{"compound": "amorphous Si0.45Al0.42Hf0.13O1.79", "method": "r2SCAN+rVV10", "remark": "a learned potential made the glass; this method failed its lab check; its conductivities tend to be low", "Allen–Feldman thermal conductivity κ_AF at T = 100 K [W/mK]": 0.386, "Allen–Feldman thermal conductivity κ_AF at T = 150 K [W/mK]": 0.561, "Allen–Feldman thermal conductivity κ_AF at T = 200 K [W/mK]": 0.689, "Allen–Feldman thermal conductivity κ_AF at T = 250 K [W/mK]": 0.783, "Allen–Feldman thermal conductivity κ_AF at T = 400 K [W/mK]": 0.948, "Allen–Feldman thermal conductivity κ_AF at T = 500 K [W/mK]": 1.01}
{"compound": "amorphous Al2O3", "system": "Li on Al's site", "method": "HSE06 hybrid DFT", "remark": "this method missed its lab check; a learned potential made the glass; only 3 of 6 sites gave a value", "1σ site-to-site variation in the vertical trap level above E_V, charge state change -2 to -1 [eV]": 0.41}
{"compound": "amorphous Si95Ba5 oxide", "method": "r2SCAN+rVV10", "remark": "a learned potential made the glass", "material density [g/cm3]": 2.481, "modulus of elasticity [GPa]": 69.755, "⟨CN_cation⟩": 4.176, "bond length (mean) [Å]": 1.729, "energy of formation from the elements [eV/atom]": -2.990}
{"compound": "amorphous Ti0.51Al0.31Nb0.18O1.935", "method": "r2SCAN+rVV10", "remark": "a learned potential made the glass", "harmonic phonon specific heat at 100 K [J g⁻¹ K⁻¹]": 0.219, "harmonic phonon specific heat at 150 K [J g⁻¹ K⁻¹]": 0.362, "harmonic phonon specific heat at 200 K [J g⁻¹ K⁻¹]": 0.480, "harmonic phonon specific heat at 250 K [J g⁻¹ K⁻¹]": 0.571, "harmonic phonon specific heat at 300 K [J g⁻¹ K⁻¹]": 0.640, "harmonic phonon specific heat at 400 K [J g⁻¹ K⁻¹]": 0.732}
{"compound": "amorphous As12Ge29Te59", "method": "r2SCAN+rVV10", "remark": "a learned potential made the glass; this method failed its lab check; its conductivities tend to be low", "κ_AF at 300 K [W/mK]": 0.134, "thermal diffusivity κ/(ρc) at 300 K [mm²/s]": 0.110}
{"compound": "amorphous B40Mo31W19Si10", "method": "r2SCAN meta-GGA", "remark": "a learned potential made the glass; not converged", "Seebeck coefficient at 300 K [μV K⁻¹]": -4.1}
{"compound": "amorphous Ge18Se82", "method": "r2SCAN+rVV10", "remark": "a learned potential made the glass; its conductivities tend to be high", "Cahill-Pohl lower limit to the thermal conductivity at 300 K [W/mK]": 0.24, "Cahill-Pohl minimum thermal conductivity at high temperature [W/mK]": 0.24, "longitudinal sound velocity [km s⁻¹]": 2.06, "shear wave speed [km s⁻¹]": 1.11}
{"compound": "amorphous As9Se51Te40", "method": "r2SCAN+rVV10", "remark": "a learned potential made the glass", "harmonic phonon specific heat at 100 K [J g⁻¹ K⁻¹]": 0.199, "harmonic phonon specific heat at 150 K [J g⁻¹ K⁻¹]": 0.225, "harmonic phonon specific heat at 200 K [J g⁻¹ K⁻¹]": 0.237, "harmonic phonon specific heat at 250 K [J g⁻¹ K⁻¹]": 0.242, "harmonic phonon specific heat at 300 K [J g⁻¹ K⁻¹]": 0.246, "harmonic phonon specific heat at 400 K [J g⁻¹ K⁻¹]": 0.249}
{"compound": "amorphous O0.7143Ta0.2857", "system": "C interstitial (C_i), averaged over sites", "method": "r2SCAN meta-GGA", "remark": "the same calculation in HSE06 failed its lab check; a learned potential made the glass", "transition level ε(4+/3+) measured from the VBM [eV]": 3.19, "transition level ε(3+/2+) measured from the VBM [eV]": 1.22, "transition level ε(2+/+) measured from the VBM [eV]": 3.13, "transition level ε(+/0) measured from the VBM [eV]": 2.93, "transition level ε(0/-) measured from the VBM [eV]": 3.00, "transition level ε(-/2-) measured from the VBM [eV]": 3.00}
{"compound": "amorphous B30Co65Fe5", "method": "r2SCAN meta-GGA", "remark": "a learned potential made the glass", "material density [g/cm3]": 8.02}
{"compound": "amorphous Bi0.55Te0.45O1.725", "method": "r2SCAN+rVV10", "remark": "a learned potential made the glass", "Cahill-Pohl lower limit to the thermal conductivity at 300 K [W/mK]": 0.49, "Cahill-Pohl minimum thermal conductivity at high temperature [W/mK]": 0.51, "longitudinal sound velocity [km s⁻¹]": 2.86, "shear wave speed [km s⁻¹]": 1.56}
{"compound": "amorphous Hf0.8Zr0.11Mg0.09OxNy (N/(N+O) = 0.35)", "method": "r2SCAN+rVV10", "remark": "a learned potential made the glass", "Cahill-Pohl lower limit to the thermal conductivity at 300 K [W/mK]": 0.92, "Cahill-Pohl minimum thermal conductivity at high temperature [W/mK]": 1.0, "longitudinal sound velocity [km s⁻¹]": 4.96, "shear wave speed [km s⁻¹]": 2.54}